DFT results

With r²SCAN+rVV10, we obtain for the reaction H* + H* → H2(g) (recombinative desorption) at two bonded surface atoms (Ga-H and P-H) on otherwise uncovered (110) surface of GaAs (1.35 nm² surface cell) a Bader charge of the reacting P atom at the transition state of -0.73 e and a Bader charge of the reacting Ga atom at the transition state of 0.82 e.